Computed values

B2 CoFe in Pm-3m, (110) surface, 12.1 Å film / SevenNet-0 (machine-learned potential) / surface energy 1.99 J/m²
NbTiN2 in P3m1, C substituting for N (next to 1 Nb and 3 Ti), 5.56% C / DFT (PBEsol) / lattice constant a 3.229 Å / lattice constant c 5.518 Å / mean distance from the doped site to its 4 nearest neighbours 2.060 Å / change in volume per atom 1.047 %
In₆AsSb₅ in P3m1, Sn_Sb (site 4 of 5), 20% Sn / DFT (r2SCAN) / lattice constant a 4.576 Å / lattice constant c 22.58 Å / mean distance from the doped site to its 4 nearest neighbours 2.839 Å / change in volume per atom 0.030 %
ordered Ge₀.₅Si₀.₅C in R3m, Ga_Si, 1 in 7 / SCAN / theoretical widest gap near the Fermi level 0.423 eV / theoretical gap between filled and empty levels 0.000 eV
ordered Ti₀.₅Zr₀.₅Sn₀.₅Si₀.₅O₄ in P1̄ / DFT (r2SCAN) (remark: doubtful: it includes the strain energy of another functional's geometry) / energy of mixing from TiSn2SiO8 and TiZr2SiO8 in the C2/m structure 12.74 meV/atom
CdCl₂ (cadmium chloride) in R3̄m, 2D slab, 4 layers / PBE+D3(BJ) / electron effective mass 0.38 electron masses
ordered Ta₀.₅Nb₀.₅C in R3̄m, (101̄0) slab, 5.5 Å film / revPBE (remark: doubtful: it includes the strain energy of another functional's geometry) / surface energy 3.03 J/m²
MgAg₃ in I4/mmm, (100) slab, 8.1 Å film / DFT (PBEsol) / work function 4.12 eV
zinc-blende ZnS in F-43m, neutral Zn vacancy, 32-atom cell / DFT (PBEsol) (remark: doubtful: the moment doesn't fit the electron count, so bands are partly filled on this k-mesh) / net spin moment of the cell 0.879 μB / largest spin moment on one atom 0.084 μB
wilkmanite (trinickel tetraselenide), (001) slab, 5.3 Å film / BLYP / density of states within about 0.2 eV of the Fermi level 0.819 states/eV per atom
rutile rhodium dioxide, (110) slab, 12.7 Å film / MACE-MPA-0 (machine-learned potential) / surface energy 0.83 J/m²
Na₂NiCl₄ in Pbam / revPBE (remark: doubtful: it includes the strain energy of another functional's geometry) / formation energy -1.21 eV per atom